Q: What does BEEF-vdW on rescaled rev-vdW-DF2 geometries give for interstitial fluorine just below the ruthenium (10-11) surface (1.5 F atoms/nm², lowest-energy site 2.15–4.3 Å below the surface) (remark: the same calculation in rev-vdW-DF2 missed its lab check on pure metals; metastable, as a structure with a displaced host atom lies lower)?
A: The formation energy of absorbed fluorine from HF(g) with ½ H$_2$(g) as byproduct (negative means exothermic) is 5.64 eV and the energy with respect to surface-adsorbed F is 6.17 eV.